Fe₃Ge (110) surface [#225], slab thickness = 4.0 Å / PBEsol / average DOS within approximately ±0.2 eV of the Fermi level 1.031 states/eV per atom / spin polarisation of the electronic states near the Fermi level -49.07 % / maximum spin magnetic moment on a single atom 2.644 μB
Sc5CuS8 [F-43m] / PET-MAD-S 1.6 (machine-learned potential) / mean atomic volume 21.2 Å³/atom
Y₈CGe₃Te₄ [#166], neutral Te vacancy (site 2 of 2), 32-atom supercell / SOGGA (remark: doubtful: the moment doesn't fit the electron count, so bands are partly filled on this k-mesh) / calculated energy separation between the highest filled and lowest empty states 0.000 eV
InB₄Sb₅ [#8], neutral Sb vacancy (next to 2 B), 30-atom cell, μi = μi(pure element) / HSE06 (remark: doubtful: it includes the strain energy of another functional's geometry) / defect formation enthalpy ΔHf 1.13 eV
Sc₆TeO₁₂ [#148] / PBEsol / mean atomic volume 11.2 Å³/atom
Zr2TaGe2 [P4/mbm] / HSE06 / calculated electronic band gap 0.00 eV
WRh₂Co, (100) thin film, film thickness ca. 8 Å, {0001} surface in the underlying hexagonal setting, Mo substitution at the outermost Co positions / GAM (remark: doubtful) / electron work function 4.98 eV
Pd₆AuCu₂Sn₃ [#47], Ga on the Cu site, x_Ga = 25% / r2SCAN+SOC / average DOS within approximately ±0.4 eV of the Fermi level 0.404 states/eV per atom
ordered Sn₀.₂₅Si₀.₇₅ (100) surface [#59], H-capped slab of thickness 6.0 Å / MS-B86bl / E_vac − E_CBM 3.08 eV
MgSc₂Hf [#166], neutral Mg vacancy, 36-atom cell, μi = μi(pure element) / PBEsol (remark: doubtful: it relaxed to a cell whose proportions differ from the given one's by over 8%) / defect formation enthalpy ΔHf 1.50 eV
melilite-type Sr₂ZnGe₂OS₆, Bi on the S site (next to 1 Ge), substitution level 1/12 / mBJ / total magnetic moment per cell 1 μB / maximum spin magnetic moment on a single atom 0.564 μB
Ag₄CuIn [#123] / r2SCAN+SOC / average DOS within approximately ±0.4 eV of the Fermi level 0.285 states/eV per atom
BaSrAg2Zn2 [P-3m1] / TM / average DOS within approximately ±0.4 eV of the Fermi level 0.697 states/eV per atom
Au₂ZnAt₄ [#111], Pt on the Au site, substitution level 1/8 / r²SCAN / substitutional energy 1.35 eV
Pd₃NiCu₂ (110) surface [#123], slab thickness = 8.3 Å / r²SCAN / average DOS within approximately ±0.2 eV of the Fermi level 0.530 states/eV per atom / spin polarisation of the electronic states near the Fermi level -55.58 % / maximum spin magnetic moment on a single atom 1.152 μB
NbCu2 [I4/mmm], (101) surface, 10.5 Å film / HSE06 / average DOS within approximately ±0.2 eV of the Fermi level 0.467 states/eV per atom
Cs₃Rb₂CuSb₂ (101̄0) surface [#166], slab thickness = 9.0 Å / r²SCAN / valence band maximum below the vacuum level 1.73 eV
CoCl₃, neutral Cl vacancy in a sheet, 32-atom supercell / HSE06 / calculated energy separation between the highest filled and lowest empty states 0.685 eV / total magnetic moment per cell 3 μB / maximum spin magnetic moment on a single atom 1.314 μB
HgZn3STe3 [P3m1] / HSE12s / calculated lowest direct band-gap energy E_dir 0.549 eV / hole effective mass (harmonic mean over directions) 0.251 mₑ
ordered InP₀.₅Sb₀.₅ [#46] / PBEsol / ΘD (elastic) 227.3 K
PtNb₂Se₆ [#12] / r2SCAN+D3(BJ) / lattice parameter along the a axis 12.55 angstrom / cell parameter along the b axis 3.385 angstrom / lattice constant c 10.43 angstrom / ρ 7.162 g cm⁻³ / average nearest-neighbor distance 2.524 angstrom / conventional unit-cell parameter β 116.6 deg
Pd7Au5 [C2/m], (100) surface, 19.2 Å film / PBEsol / average DOS within approximately ±0.2 eV of the Fermi level 1.303 states/eV per atom
ScCuGe [P-62m], In substituting for Ge (next to 6 Cu and 3 Sc), 11.1% In / HISS / average DOS within approximately ±0.4 eV of the Fermi level 0.167 states/eV per atom
La2Ni4AlP3 [P-4m2], Hg substituting for Al, 1 in 4 / r2SCAN+rVV10+SOC / substitutional energy 1.42 eV
Ca₂V₂O₇ (110) surface [#12], slab thickness = 16.7 Å / r2SCAN+D3(BJ)-ATM / specific surface energy 0.71 J/m²
Ta3VN4 [P-6m2] / SevenNet-0+D3(BJ) (machine-learned potential) / minimum optical phonon frequency ω_min at the Γ point (imaginary modes negative) 68.79 1/cm
U₂Pt₂In [#127] / MS-PBEl (remark: not the ground state; doubtful: it includes the strain energy of another functional's geometry) / ΔEf -0.42 eV per atom
Fe₅Si (112̄0) surface [#164], slab thickness = 7.9 Å / HSE12s (remark: doubtful: it includes the strain energy of another functional's geometry) / specific surface energy 1.68 J/m²
La₃Co₂Ge₄ (010) surface [#12], slab thickness = 4.2 Å / HSE06 / average DOS within approximately ±0.2 eV of the Fermi level 0.458 states/eV per atom
monoclinic BaBiO₃ [#12], As on the Bi site (site 1 of 2), x_As = 12.5% / HSE06 / lattice parameter along the a axis 10.62 angstrom / cell parameter along the b axis 6.072 angstrom / lattice constant c 6.114 angstrom / mean distance between the dopant and its 6 nearest neighbours 1.887 angstrom / atomic volume change ΔΩ/Ω0 -2.539 %
Y3ScAl2N6 [C2/m] / r²SCAN / electron band mass 0.35 mₑ
Ba₄Ru₃O₁₀ [#64], In on the Ru site (site 1 of 2), substitution level 1/6 / r2SCAN+rVV10 (remark: doubtful: it includes the strain energy of another functional's geometry) / substitutional energy -0.70 eV